Calculated properties

compound; space group; case; theory; remark; result
initially clean wurtzite ZnO(10-10) surface after adsorption of 8.9 HF molecules per nm²; -; 1.34 nm² cell; HSE06//r2SCAN+rVV10; a rebuilt layer, which a real surface needn't reach; ΔE_vac vs. the unmodified surface (referenced to the potential deep in the slab) 0.74 eV
wurtzite BeO; No. 186; yttrium-on-beryllium substitution; DD-RSH-CAM; "the carriers may be the host's own; this method missed its lab check on levels"; PL band width W(300 K) for hole capture by the 0 state 0.83 eV
free-standing ZrO₂ slab (parent phase: polar orthorhombic Pca21, orientation: (011), cation layers: 8); -; polar axis c, with 1 HF taken up on each face per 38 Å² cell; r2SCAN+rVV10; "not checked against measurements; it may have no barrier to the lower form; sensitive to the arrangement of H; only metastable; the k-mesh can miss a band edge"; "E_vac − E_CBM(bulk) at the positive polar face 2.64 eV; electron affinity χ of the negatively poled surface, referenced to the bulk conduction band minimum 4.44 eV"
zinc- and titanium-codoped wurtzite GaN, with 16.7% and 16.7% of cation sites occupied, respectively; -; (0001) film at +2% biaxial strain, one quasi-random Ga32Zn8Ti8N48 cell, single domain; DFT (LDA); not checked against measurements; "piezoelectric coefficient e33 1.51 C/m²; piezoelectric coefficient e31 -0.26 C/m²; piezoelectric coefficient e15 -0.15 C/m²; substrate-clamped piezoelectric coefficient (e31,f) -0.85 C/m²"
the reaction CH3OH* → CH3* + OH* on N-terminated ε-TaN(10-11); -; -; rev-vdW-DF2; -; "length of the breaking C-O bond in the transition state 1.97 Å; imaginary frequency of the transition state (magnitude, rigid slab) 430 cm-1; net atomic Bader charges summed over the adsorbate in the transition state -0.37 e; ZPE difference between transition state and initial state -0.14 eV"
cluster of 5 W atoms on a single layer of 1T-HfS₂; -; unreacted with the surface; r2SCAN+rVV10; "this method missed its lab check; rests on an intact structure that is metastable against reacting with the surface; the flat form isn't level"; energy of the heaped or upright form less the flat-lying form -1.86 eV
argon–bromine neutral-atom pair in isolation; -; lowest electronic state found, head-on collision, by centre-of-mass energy; scalar-relativistic ωB97M-V; not checked against measurements; "minimum interatomic separation R_min in a collision at 1 eV 2.330 Å; minimum interatomic separation R_min in a collision at 3 eV 2.039 Å; minimum interatomic separation R_min in a collision at 10 eV 1.694 Å; minimum interatomic separation R_min in a collision at 30 eV 1.365 Å; minimum interatomic separation R_min in a collision at 100 eV 1.056 Å; minimum interatomic separation R_min in a collision at 300 eV 0.780 Å"
phosphorus–iron neutral-atom pair in isolation; -; lowest electronic state found, classical scattering by the repulsive part of the potential, by centre-of-mass energy; scalar-relativistic r2SCAN; not checked against measurements; "momentum-transfer cross section at 100 eV 2.88 Å²; momentum-transfer cross section at 300 eV 1.76 Å²; momentum-transfer cross section at 1000 eV 0.874 Å²; momentum-transfer cross section at 3000 eV 0.402 Å²"